[DFT-LDA] Rh2Ir2YCa (Imm2) (remark: doubtful: it includes the strain energy of another functional's geometry): ΔH_mix relative to CaYIr4 (F-43m) and CaYRh4 (F-43m) = -9.760 meV per atom